Simulation summary

Calculations on HfGeTe₄ (Cmc2₁, No. 36) (temperature: 600, bands: hse06, carriers: holes, doping: 19) with r²SCAN's bands fitted to HSE06's (with spin-orbit coupling) yield an E_g of the adopted band structure in HSE06 with spin-orbit interaction of 0.64 eV. Calculations on AuBI₄ (P-42c, No. 112) (temperature: 300, bands: hse06, carriers: holes, doping: 19) with r²SCAN's bands fitted to HSE06's (with spin-orbit coupling) yield an E_g of the adopted band structure in HSE06 with spin-orbit interaction of 2.80 eV. Calculations on AcGaAlH (P3m1) (temperature: 300, bands: hse06, carriers: holes, doping: 19) with r²SCAN's bands fitted to HSE06's (with spin-orbit coupling) yield an E_g of the adopted band structure in HSE06 with spin-orbit interaction of 0.21 eV. With r²SCAN's bands fitted to HSE06's (with spin-orbit coupling), we obtain for sulvanite-type Cu₃VSe₄ an E_g of the adopted band structure in HSE06 with spin-orbit interaction of 1.69 eV. With r²SCAN's bands fitted to HSE06's (with spin-orbit coupling), we obtain for KGaSbH (Pmn2₁, No. 31) (temperature: 300, bands: hse06, carriers: electrons, doping: 19) an E_g of the adopted band structure in HSE06 with spin-orbit interaction of 1.53 eV. Calculations on Ba₂TiSnO₆ (barium titanium tin oxide) (Fm-3m, No. 225) (temperature: 600, bands: hse06, carriers: electrons, doping: 21) with r²SCAN's bands fitted to HSE06's (with spin-orbit coupling) yield an E_g of the adopted band structure in HSE06 with spin-orbit interaction of 4.48 eV. Calculations on ringwoodite (Mg₂SiO₄) (temperature: 300, bands: hse06, carriers: electrons, doping: 19) with r²SCAN's bands fitted to HSE06's (with spin-orbit coupling) yield an E_g of the adopted band structure in HSE06 with spin-orbit interaction of 6.99 eV. With r²SCAN's bands fitted to HSE06's (with spin-orbit coupling), we obtain for SrCu₂O₂ (strontium copper oxide) (I4₁/amd, No. 141) (temperature: 300, bands: hse06, carriers: holes, doping: 19) an E_g of the adopted band structure in HSE06 with spin-orbit interaction of 3.13 eV. With r²SCAN's bands fitted to HSE06's (with spin-orbit coupling), we obtain for Th3P4-type Th₃As₄ (temperature: 600, bands: hse06, carriers: holes, doping: 19) an E_g of the adopted band structure in HSE06 with spin-orbit interaction of 0.44 eV. Calculations on Sr2PtH4 (I4/mmm) (temperature: 600, bands: hse06, carriers: electrons, doping: 20) with r²SCAN's bands fitted to HSE06's (with spin-orbit coupling) yield an E_g of the adopted band structure in HSE06 with spin-orbit interaction of 1.24 eV. Calculations on Rb₂Pd₃S₄ (rubidium palladium sulfide) (Fddd, No. 70) with r²SCAN's bands fitted to HSE06's (with spin-orbit coupling) yield an E_g of the adopted band structure in HSE06 with spin-orbit interaction of 2.33 eV. With r²SCAN's bands fitted to HSE06's (with spin-orbit coupling), we obtain for HgZn₃Te₄ (mercury zinc telluride) (I-42m, No. 121) (temperature: 300, bands: hse06, carriers: electrons, doping: 19) an E_g of the adopted band structure in HSE06 with spin-orbit interaction of 1.35 eV. Calculations on BeO (beryllium oxide) (Pbam, No. 55) (temperature: 300, bands: hse06, carriers: holes, doping: 19) with r²SCAN's bands fitted to HSE06's (with spin-orbit coupling) yield an E_g of the adopted band structure in HSE06 with spin-orbit interaction of 9.35 eV. Calculations on Mg2PoI2 (R-3m) (temperature: 300, bands: hse06, carriers: holes, doping: 19) with r²SCAN's bands fitted to HSE06's (with spin-orbit coupling) yield an E_g of the adopted band structure in HSE06 with spin-orbit interaction of 0.88 eV. Calculations on YHTe (P-6m2, No. 187) (temperature: 300, bands: hse06, carriers: holes, doping: 19) with r²SCAN's bands fitted to HSE06's (with spin-orbit coupling) yield an E_g of the adopted band structure in HSE06 with spin-orbit interaction of 2.11 eV. With r²SCAN's bands fitted to HSE06's (with spin-orbit coupling), we obtain for demicheleite-(Cl) (BiSCl) (temperature: 300, bands: hse06, carriers: electrons, doping: 19) an E_g of the adopted band structure in HSE06 with spin-orbit interaction of 1.91 eV.